Simulation summary

We ran r2SCAN on HSE06 geometries on Sn on Hf's site next to Ti on Hf's site in monoclinic HfO2 in P21/c (charge -1, spin 1/2, about C1 symmetry, nucleus: O with 3 Hf at 2.11 to 2.22 Å and 1 Ti at 2.19 Å, 2.19 Å from the atom with the most spin) (remark: in a test radical the isotropic part was over 25% off the all-electron value) and found that its isotropic hyperfine interaction with the oxygen-17 nucleus is -0.48 MHz and its electron–nuclear dipolar coupling constant T for ¹⁷O (A∥ = A_iso + 2T) is -2.06 MHz.

When the complex formed by Nb substituting for Zr and N substituting for O in monoclinic ZrO2 (charge -1, spin 1/2, on the O site with 4 Zr at a mean 2.21 Å, about C1 symmetry, nucleus: O with 3 Zr at 2.13 to 2.25 Å and 1 Nb at 2.28 Å, 2.28 Å from the atom with the most spin) is calculated with DD-PBE0 on HSE06 geometries, the isotropic hyperfine interaction with the oxygen-17 nucleus is -1.27 MHz, the electron–nuclear dipolar coupling constant T for ¹⁷O (A∥ = A_iso + 2T) is -2.85 MHz, the CQ(¹⁷O) is 0.54 MHz and the Voronoi atomic spin population ρ is 0.023 electrons.

When Ru substituting for Al in sapphire (Al2O3) (charge -2, spin 1/2, about C1 symmetry, nucleus: O with 3 Al at 1.77 to 1.90 Å and 1 Ru at 2.10 Å, 2.1 Å from the atom with the most spin) is calculated with hybrid DFT (HSE06) (remark: this charge is never the stable one), the isotropic hyperfine interaction with the oxygen-17 nucleus is -4.31 MHz, the electron–nuclear dipolar coupling constant T for ¹⁷O (A∥ = A_iso + 2T) is -1.22 MHz, the CQ(¹⁷O) is 2.27 MHz, the electric field gradient asymmetry parameter is 0.36 and the Voronoi atomic spin population ρ is 0.005 electrons.